Computed values

| Compound | Symmetry | System | Theory | Result | lab value |
|---|---|---|---|---|---|
| monoclinic gallium antimonate | P2<sub>1</sub>/c | (011)-oriented surface | band alignment in G0W0 (on r²SCAN's bands) | ionisation energy by G0W0 9.47 eV; electron affinity by G0W0 at the most stable face 5.76 eV | - |
| rhombohedral molybdic oxide | R3c | (11-20)-oriented surface | band alignment in G0W0 (on r²SCAN's bands) | ionisation energy by G0W0 9.61 eV; electron affinity by G0W0 at the most stable face 5.58 eV | MoO3 (Pnma): ionisation energy = 9.5 eV, electron affinity = 6.4 eV |
| ZrNCl | P4/nmm | (001) surface | band alignment in G0W0 (on r²SCAN's bands) | ionisation energy by G0W0 8.43 eV; electron affinity by G0W0 5.35 eV | - |
| LiInGeO4 | P4122 | (001) surface | band alignment in G0W0 (on r²SCAN's bands) | ionisation energy by G0W0 9.73 eV; electron affinity by G0W0 at the most stable face 4.91 eV | - |
| orthorhombic CsLiO | Cmce | (100)-oriented surface | band alignment in G0W0 (on r²SCAN's bands) | ionisation energy by G0W0 2.98 eV; electron affinity by G0W0 -1.31 eV | - |
| defect chalcopyrite cadmium gallium selenide | - | (100)-oriented surface | band alignment in G0W0 (on r²SCAN's bands) | ionisation energy by G0W0 7.58 eV; electron affinity by G0W0 at the most stable face 5.02 eV | - |
| Sillén-type BaBiO<sub>2</sub>Br | Cmcm | (010)-oriented surface | band alignment in G0W0 (on r²SCAN's bands) | ionisation energy by G0W0 7.32 eV; electron affinity by G0W0 at the most stable face 2.50 eV | - |
| AuGaO2 | P63/mmc | (10-10) surface | band alignment in G0W0 (on r²SCAN's bands) | ionisation energy by G0W0 6.01 eV; electron affinity by G0W0 at the most stable face 4.73 eV | - |
| monoclinic InSnF<sub>7</sub> | P2<sub>1</sub> | (001)-oriented surface | band alignment in G0W0 (on r²SCAN's bands) | ionisation energy by G0W0 13.97 eV; electron affinity by G0W0 at the most stable face 6.38 eV | - |
| tetragonal Be<sub>4</sub>SbTe<sub>2</sub>I | I-42m | (101)-oriented surface | band alignment in G0W0 (on r²SCAN's bands) | ionisation energy by G0W0 6.06 eV; electron affinity by G0W0 at the most stable face 3.34 eV | - |
| defect chalcopyrite HgGa2Se4 | I-4 | (100) surface | band alignment in G0W0 (on r²SCAN's bands) | ionisation energy by G0W0 7.23 eV; electron affinity by G0W0 at the most stable face 5.25 eV | - |
| tetragonal Na<sub>2</sub>CdO<sub>2</sub> | I4/mmm | (110)-oriented surface | band alignment in G0W0 (on r²SCAN's bands) | ionisation energy by G0W0 5.93 eV; electron affinity by G0W0 at the most stable face 2.61 eV | - |